First-principles data

Formula; Space group; System; Theory; Remark; Result
a-In-Ga-O (cation ratio In:Ga = 1:1); -; "O atom (bonded to 2 In and 1 Ga; 2.33 Å from the defect) at an O vacancy (charge +2; the missing O was bonded to 3 In and 1 Ga; nearest metals Ga at 2.0 Å, In at 2.3 Å, In at 2.5 Å, In at 2.7 Å and In at 3.3 Å)"; r2SCAN; "such values missed their lab check; a learned potential made the glass"; "quadrupole coupling C_Q of ¹⁷O 6.49 MHz; field-gradient asymmetry η 0.16"
monoclinic zirconium dioxide; P2_1/c; oxygen interstitial, charge +2, atom: O with 2 O at 1.47 to 1.49 Å and 2 Zr at 2.29 to 2.60 Å, part of the defect; r2SCAN ΔSCF; "such values missed their lab check; less sure, as charge may have moved towards the hole"; "core-level O 1s binding-energy shift (relative to the mean over O's sites in the perfect crystal) 5.64 eV; final-state (screening) part of the O 1s shift (relative to the mean over O's sites in the perfect crystal) -0.38 eV"
gaseous Ru(allyl)⁻; -; anion of: (allyl)ruthenium; ωB97M-V//ωB97X-D3(BJ); "a ground state's spin is unsure; spin-contaminated; lacks the spin-orbit correction"; ground-state spin multiplicity 1
tetragonal molybdenum disilicide (MoSi2); I4/mmm; interstitial copper diffusion; r2SCAN; -; "Bader charge of Cu (in the lowest state) -1.85 e; magnetic moment of Cu (in the lowest state) 0.0 μB; relaxation volume (in the lowest state) 16.8 Å³; shortest Cu-Si distance (in the lowest state) 2.09 Å; shortest Cu-Mo distance (in the lowest state) 2.58 Å"